DFT results

Task: estimate the r2SCAN + Landauer transport result for F at the Σ9 (114)[1-10] symmetric tilt grain boundary in bcc Mo (interstitial, 2.37 solute atoms per nm²) (remark: this method missed its lab check on pure metals' clean boundaries).
Answer: added area-specific resistance vs. the undoped boundary 0.105 fΩ m², resistance-area product 0.996 fΩ m², mean electron reflectance 55.1 % and conductance per area from the Landauer formula 0.5526 ×10¹⁵ S/m²

Q: What does PBEsol + Landauer transport give for Ag at the Σ19 (331)[1-10] symmetric tilt grain boundary in fcc Cu (on Cu sites, solute coverage 0.9 atoms/nm²) (remark: the same calculation in r2SCAN missed its lab check on pure metals' clean boundaries; may not be converged)?
A: The added area-specific resistance vs. the undoped boundary is 0.014 fΩ m², the resistance-area product is 0.266 fΩ m², the mean electron reflectance is 23.5 % and the conductance per area from the Landauer formula is 0.8850 ×10¹⁵ S/m².

Task: estimate the r2SCAN + Landauer transport result for the Ta-decorated (11-21)[1-100] symmetric tilt grain boundary in hcp Ru (on Ru sites, solute coverage 2.39 atoms/nm²) (remark: this method missed its lab check on pure metals' clean boundaries; may not be converged).
Answer: added area-specific resistance vs. the undoped boundary 0.101 fΩ m², resistance-area product 0.497 fΩ m², mean electron reflectance 43.8 % and conductance per area from the Landauer formula 0.8810 ×10¹⁵ S/m²